Calculated properties

BaNiF6 (R-3m, No. 166)
functional: r2SCAN
remark: without LO-TO splitting
highest phonon wavenumber at q = 0 (without LO–TO splitting): 634 1/cm

LuZrTi2P2 (I4mm, No. 107), +1.5% (001) biaxial strain, out-of-plane dimension fixed
functional: PBEsol
remark: without LO-TO splitting
highest phonon wavenumber at q = 0 (without LO–TO splitting): 339 1/cm

Al3NP2 (P6_3mc, No. 186), at a pressure of 2.5 GPa
functional: PBEsol
remark: without LO-TO splitting
highest phonon wavenumber at q = 0 (without LO–TO splitting): 724 1/cm

TiWAl (I4mm)
functional: SevenNet-l3i5 (machine-learned potential)
remark: doubtful: it relaxed to a cell whose proportions differ from the given one's by over 8%; without LO-TO splitting
highest phonon wavenumber at q = 0 (without LO–TO splitting): 302 1/cm

ordered Cd0.625Hg0.125Zn0.25S (P3m1, No. 156)
functional: r2SCAN
remark: without LO-TO splitting
highest phonon wavenumber at q = 0 (without LO–TO splitting): 330 1/cm

Ta6O (C2/m, No. 12), at a pressure of 15 GPa
functional: PBEsol
remark: without LO-TO splitting
highest phonon wavenumber at q = 0 (without LO–TO splitting): 710 1/cm

SrMgZnGa2 (I-4m2), +1.5% biaxial strain in the (110) plane
functional: r2SCAN
remark: without LO-TO splitting
highest phonon wavenumber at q = 0 (without LO–TO splitting): 240 1/cm

PdNi8 (I4/mmm)
functional: r2SCAN
remark: without LO-TO splitting
highest phonon wavenumber at q = 0 (without LO–TO splitting): 278 1/cm

TiPtO4 (I4_1md, No. 109)
functional: PBEsol
remark: without LO-TO splitting
highest phonon wavenumber at q = 0 (without LO–TO splitting): 755 1/cm

In2AlAsSb2 (P3m1), +1% biaxial strain in the (0001) plane
functional: r2SCAN
remark: without LO-TO splitting
highest phonon wavenumber at q = 0 (without LO–TO splitting): 343 1/cm

rhombohedral LaAlO3 (R-3c, No. 167), uniaxially strained by +1% along [11-20]
functional: PBEsol
remark: without LO-TO splitting
highest phonon wavenumber at q = 0 (without LO–TO splitting): 748 1/cm

VFe4AlSi2 (R-3m, No. 166), biaxially strained by -2.25% in the (10-10) plane
functional: HISS
remark: without LO-TO splitting
highest phonon wavenumber at q = 0 (without LO–TO splitting): 456 1/cm